clean anatase TiO2(101), surface Ti atom (bonded to 5 O, and to F of the adsorbate; 0.6 Å below the adsorbate-free surface's top heavy atom) beside reacted SiF4 (split into F3Si (on O and Ti) and F (on Ti)), areal coverage of 0.86 per square nanometer / r2SCAN on r2SCAN+rVV10 geometries (remark: other products may be lower) / Ti Bader charge (ground state): 2.37 e